Calculations on TlPaS₃ in No. 148 with r2SCAN+rVV10 yield a C11 of 66.8 GPa, a C12 of 47.6 GPa, a C13 of 22.1 GPa, a C33 of 23.1 GPa, a C44 of 9.0 GPa and a C14 of -1.2 GPa.
Calculations on ScZr₃Ru₄ in No. 47 with r²SCAN yield an atomic volume of 17.1 Å^3/atom.
With r2SCAN+rVV10, we obtain for C₁₅H₁₈N₂O₅ in No. 2 an atomic volume of 8.6 Å^3/atom.
With r²SCAN, we obtain for YHf₃ in No. 194 a bare conduction-electron plasma energy E_p of 3.29 eV, a smallest principal value of unscreened ħω_p of 2.80 eV, a lowest plasmon energy of 15.96 eV, a solar absorptivity of the opaque material of 42 %, a VLT (10 nm film) of 22 % and a bandwidth of hyperbolic dispersion of 0.00 eV.
With HSE06, we obtain for TlScSb₂O₈ in No. 65 a calculated E_g of 2.74 eV.
With r²SCAN, we obtain for Ca₄Ni₂Zn₃ in No. 12 a volume-normalised absorption cross-section of a small spherical particle in water over 400–700 nm of 28 μm²/μm³ and a volume-normalised absorption cross-section of a small spherical particle in water over 700–1350 nm of 6.0 μm²/μm³.
Calculations on VPt6Ag in P4/mmm with r²SCAN yield a net magnetization of 0.00 μB/atom.
Calculations on Mg2Al3Ge in R-3m with r²SCAN yield a ΔE_f of 0.02 eV/atom.